Simulation summary

formula	space group	case	method	A_iso(¹³C) [MHz]	dipolar ¹³C hyperfine coupling constant T (A∥ = a_iso + 2T) [MHz]	N↑ − N↓ in the atom's Voronoi cell [electrons]
4H-SiC	P63mc	P on C's site next to vanadium (V, which isn't a vacancy) on Si's site, 4H polytype, charge +1, spin 1/2, on the quasi-cubic site of C and the quasi-cubic site of Si, about Cs symmetry, nucleus: C with 4 Si at 1.86 to 1.89 Å, 4.03 Å from the atom with the most spin, mean of 2 alike	DD-PBE0 on HSE06 geometries	7.83	0.99	0.008
C	Fd-3m	Mg on C's site next to Si on C's site, charge -1, spin 1/2, about Cs symmetry, nucleus: C with 4 C at 1.51 to 1.55 Å, 4.41 Å from the atom with the most spin, mean of 2 alike	PBEsol on HSE06 geometries	13.8	0.98	0.012